* Tl2Ge2O7 in Fd-3m: HSE06 (remark: or more) least vertical distance from the electrons' band to the next, near its edge, in HSE06 3 eV
* P-6m2 NbN(10-10) on Fm-3m CaTe(100): r²SCAN+rVV10 with HSE06 band edges (remark: this method failed a lab check: a barrier's change between two metals on one substrate) electron barrier 2.08 eV, hole barrier -0.0551 eV
* cubic SrO(100) covered by orthorhombic YGe(010): r²SCAN+rVV10 with HSE06 band edges (remark: this method failed a lab check: a barrier's change between two metals on one substrate) electron barrier 0.647 eV, hole barrier 4.13 eV
* cubic CaF₂(110)/hexagonal GaN(112̄0), fit 3: r²SCAN+rVV10 work of separation 0.832 J/m², shortest distance across 1.90 Å, interface dipole -2.17 eV
* cubic Li₂O(111)/rhombohedral Al₄C₃(0001): r²SCAN+rVV10 work of separation 1.73 J/m², shortest distance across 2.02 Å, interface dipole -3.21 eV
* hexagonal C(0001)/rhombohedral Sb(0001): r²SCAN+rVV10 work of separation 0.291 J/m², shortest distance across 3.78 Å, contact potential 0.186 eV
* LiCuMg3S4 in R3m: r2SCAN bulk modulus 78 GPa
* F-43m GaAs(110) on I-42d ZnCN2(110): r²SCAN+rVV10 work of separation 0.474 J/m², shortest distance across 2.05 Å, interface dipole -0.271 eV
* cubic CrN(100)/monoclinic CaGa₄O₇(100): r²SCAN+rVV10 work of separation 2.27 J/m², shortest distance across 1.97 Å, interface dipole -1.34 eV
* cubic NaI(100)/tetragonal RbN₃(001): r²SCAN+rVV10 work of separation 0.371 J/m², shortest distance across 2.52 Å, interface dipole -0.00690 eV
* cubic CsF(100) on monoclinic As₂Se₃(010): r²SCAN+rVV10 with HSE06 band edges valence offset (film less substrate) -1.64 eV, conduction offset (film less substrate) 3.74 eV
* Amm2 KNbO3(010) on F-43m GaAs(110): r²SCAN+rVV10 work of separation 0.906 J/m², shortest distance across 1.98 Å, interface dipole -1.08 eV